compound	space group	case	theory	remark	result
3C-SiC	F4̄3m	Si-site Zn (ZnSi), 3C polytype, charge 0, spin 1, about C3v symmetry, nucleus: C with 4 Si at 1.88 to 1.89 Å, 2.95 Å from the atom with the most spin, mean of 3 alike	r²SCAN on HSE06 geometries	in a test radical the isotropic part was over 25% off the all-electron value	¹³C isotropic hyperfine parameter a_iso 3.99 MHz; axial component b of the carbon-13 hyperfine tensor (A∥ = a + 2b) 1.87 MHz
C	Fd-3m	S on C's site next to S on C's site, charge -1, spin 1/2, about Cs symmetry, nucleus: C with 3 C at 1.52 to 1.55 Å and 1 S at 2.10 Å, 2.1 Å from the atom with the most spin	PBEsol on HSE06 geometries	-	¹³C isotropic hyperfine parameter a_iso 58.9 MHz; axial component b of the carbon-13 hyperfine tensor (A∥ = a + 2b) 10.1 MHz; atomic spin population (Voronoi partitioning) 0.087 electrons